DFT (r2SCAN) run on half-Heusler YNiBi finished: relative energy of the ZrBeSi-type structure = 176 meV atom⁻¹
DFT (r2SCAN) run on CeNiBi (F4̄3m, #216) finished: relative energy of the ZrBeSi-type structure = 94 meV atom⁻¹
DFT (r2SCAN) run on YRhTe (F-43m) finished: relative energy of the ZrBeSi-type structure = 149 meV atom⁻¹